Simulation summary

| compound | space group | theory | result |
|---|---|---|---|
| (111) GdRu$_2$B$_2$ surface | Fddd, No. 70 | DFT-r2SCAN | work function φ 3.38 eV |
| (201) Nb$_3$Mo$_7$ surface | C2/m, No. 12 | r2SCAN+rVV10 | γ$_{surf}$ 3.44 J m-2 |